{"formula": "Li5Cr3O8", "sg": "P1", "xc": "r²SCAN+U", "energy of the lowest non-ferromagnetic order relative to the ferromagnetic state [meV per magnetic atom]": 2}
{"formula": "tetragonal barium silver iron oxide Ba₂AgFeO₄", "sg": "P4/mmm, No. 123", "xc": "r²SCAN", "energy of the lowest non-ferromagnetic order relative to the ferromagnetic state [meV per magnetic atom]": -221}
{"formula": "orthorhombic lithium nickel fluoride LiNiF₃", "sg": "Pnma, No. 62", "xc": "r²SCAN", "energy of the lowest non-ferromagnetic order relative to the ferromagnetic state [meV per magnetic atom]": -32}
{"formula": "CrVTeBr3", "sg": "Pm", "xc": "r²SCAN+U+rVV10", "remark": "the magnetic order is undecided", "energy of the lowest non-ferromagnetic order relative to the ferromagnetic state [meV per magnetic atom]": 1}